{"formula": "ScNi2Ga", "sg": "Fm-3m", "xc": "r2SCAN", "real dielectric function ε1(633 nm)": 0.01, "dielectric loss factor ε″ at 633 nm wavelength": 15}
{"formula": "Ga5Mn2", "sg": "P4/mbm", "xc": "r2SCAN", "real dielectric function ε1(633 nm)": -5.6, "dielectric loss factor ε″ at 633 nm wavelength": 26}
{"formula": "ZnAg2Y6", "sg": "Immm", "xc": "r2SCAN", "real dielectric function ε1(633 nm)": -4.3, "dielectric loss factor ε″ at 633 nm wavelength": 16}
{"formula": "Al2Fe3Mn", "sg": "Cmmm", "xc": "r2SCAN", "real dielectric function ε1(633 nm)": -5.0, "dielectric loss factor ε″ at 633 nm wavelength": 20}
{"formula": "Ti3MnC2As2", "sg": "P3m1", "xc": "r2SCAN", "real dielectric function ε1(633 nm)": 4.5, "dielectric loss factor ε″ at 633 nm wavelength": 19}
{"formula": "Ca2NiSi", "sg": "R3m", "xc": "r2SCAN+rVV10", "real dielectric function ε1(633 nm)": -4.5, "dielectric loss factor ε″ at 633 nm wavelength": 8.4}
{"formula": "Sn2In2Mg3", "sg": "C2/m", "xc": "r2SCAN", "real dielectric function ε1(633 nm)": -4.2, "dielectric loss factor ε″ at 633 nm wavelength": 39}
{"formula": "AgCu4Dy", "sg": "F-43m", "xc": "r2SCAN", "real dielectric function ε1(633 nm)": -2.4, "dielectric loss factor ε″ at 633 nm wavelength": 23}
{"formula": "Sc2Cu2Ga3", "sg": "Cmcm", "xc": "r2SCAN", "real dielectric function ε1(633 nm)": -0.59, "dielectric loss factor ε″ at 633 nm wavelength": 21}
{"formula": "Nb2Pd9Sb", "sg": "P4/mmm", "xc": "r2SCAN", "real dielectric function ε1(633 nm)": 2.1, "dielectric loss factor ε″ at 633 nm wavelength": 36}
{"formula": "Sc16O15", "sg": "R-3m", "xc": "r2SCAN", "real dielectric function ε1(633 nm)": -12, "dielectric loss factor ε″ at 633 nm wavelength": 3.3}
{"formula": "YSn", "sg": "Cmcm", "xc": "r2SCAN", "real dielectric function ε1(633 nm)": 8.4, "dielectric loss factor ε″ at 633 nm wavelength": 14}
{"formula": "CoTi2P", "sg": "P2_1/m", "xc": "r2SCAN", "real dielectric function ε1(633 nm)": 3.9, "dielectric loss factor ε″ at 633 nm wavelength": 21}
{"formula": "Al2CoLa5", "sg": "Pbam", "xc": "r2SCAN", "real dielectric function ε1(633 nm)": -2.4, "dielectric loss factor ε″ at 633 nm wavelength": 21}
{"formula": "Mg6YCa5", "sg": "Immm", "xc": "r2SCAN", "real dielectric function ε1(633 nm)": -5.9, "dielectric loss factor ε″ at 633 nm wavelength": 10}
{"formula": "InPt2Mg8", "sg": "C2/m", "xc": "r2SCAN", "real dielectric function ε1(633 nm)": -21, "dielectric loss factor ε″ at 633 nm wavelength": 18}